Computed values

1. AuCrTe4(10-1) [P2/m, #10], terminated by half a plane of Cr over Te: r2SCAN+rVV10 specific surface energy 0.55 J/m2
2. Nb4CoSi(001) [P4/mcc, #124], terminated by half a plane of CoSi over 4 Nb: r2SCAN meta-GGA specific surface energy 2.66 J/m2
3. Y6Mg5Zn(010) [Cmmm, #65], terminated by 2 Mg over 2 Y: r2SCAN meta-GGA specific surface energy 1.03 J/m2
4. ordered HgTe0.25Se0.75(010) [Pmn21, #31], terminated by HgTe over HgSe: r2SCAN+rVV10 specific surface energy 0.24 J/m2
5. MgCd2Se3(010) [Imm2, #44], terminated by CdSe over MgSe: r2SCAN+rVV10 specific surface energy 0.49 J/m2
6. Ba2Zr7O16(10-11) [R-3, #148], terminated by Zr over O: r2SCAN meta-GGA specific surface energy 1.45 J/m2
7. piemontite (Ca2MnAl2Si3O12(OH)), (001) facet, terminated by half a plane of Al over CaO: r2SCAN+U specific surface energy 1.14 J/m2
8. Y3Ni4B4C3(001) [I4/mmm, #139], terminated by YC over B, 2 Ni, B, YC and B: r2SCAN meta-GGA specific surface energy 1.41 J/m2
9. RbNbO3(001) [P-1, #2], terminated by half a plane of Rb over Rb and O: r2SCAN meta-GGA specific surface energy 0.32 J/m2
10. Na2PdF4(100) [P21/c, #14], terminated by Na over 2 F: r2SCAN meta-GGA specific surface energy 0.35 J/m2
11. Ba2PdPtIn4(010) [Amm2, #38], terminated by Ba2PdPtIn4 over Ba2PdPtIn4: r2SCAN meta-GGA specific surface energy 0.87 J/m2
12. BiSc6S4(001) [Cmcm, #63], terminated by half a plane of Sc over S, Sc, S and Sc: r2SCAN meta-GGA specific surface energy 1.08 J/m2
13. HfTi2N(110) [Cmmm, #65], terminated by half a plane of Hf over Ti: r2SCAN meta-GGA specific surface energy 2.48 J/m2
14. ordered W0.25Mo0.75(110) [Fm-3m, #225], terminated by WMo3 over WMo3: r2SCAN meta-GGA specific surface energy 3.15 J/m2
15. Nd2AuP2O(40-3) [C2/m, #12], terminated by P over O: r2SCAN meta-GGA specific surface energy 0.77 J/m2
16. PdCu3N [Pm-3m], (110) surface, ending in half a plane of Cu over PdCuN: r2SCAN meta-GGA specific surface energy 1.68 J/m2